Computed values

compound  space group  system  functional  remark  relaxation volume in charge state 0 [Å³]  biaxial strain coefficient of the formation energy, (001) plane, tensile strain positive, charge state q = 0 [meV/%]  dE_f/dε (uniaxial stress ∥ [110], tensile ε > 0, q = 0) [meV/%]
3C-SiC  F-43m  P on Si's site next to interstitial H, in its lowest form at each charge  DD-r²SCAN  not checked against measurements  -0.3  7  3